Calculated properties

Crystal; Symmetry; System; Theory; Lowest optical phonon at Γ (negative if imaginary) by a learned potential [cm⁻¹]; Highest phonon at Γ without the LO shift by a learned potential [cm⁻¹]; Lowest phonon among the waves that double the cell (negative if imaginary) by a learned potential [cm⁻¹]; Most imaginary phonon (negative, or 0 if there is none) by a learned potential [cm⁻¹]; Top of the phonon spectrum by a learned potential [cm⁻¹]; Mean phonon frequency by a learned potential [cm⁻¹]
BaAgTeF; P4/nmm; -; a learned potential, harmonic, on a structure that the potential relaxed and DFT didn't; 43; 253; 26; 0; 319; 123
pyrochlore lutetium stannate; -; element: Lu; a learned potential, harmonic, on a structure that the potential relaxed and DFT didn't; 63; 788; 64; 0; 808; 355
Zr5Te4; I4/m; -; a learned potential, harmonic, on a structure that the potential relaxed and DFT didn't; 74; 217; 37; 0; 224; 147